DFT results

[PBEsol] lead tin sulfide (Pb3SnS4) (space group C2/m), C2/m ordering, 46% unlike pairs: volume = 25.2 Å³ per atom